ZrTi2Si3O12 (space group P1, triclinic); HSE06 hybrid DFT (remark: doubtful: it includes the strain energy of another functional's geometry); mixing enthalpy with respect to P2 TiSiO4 and P2 ZrSiO4 -1.322 meV/atom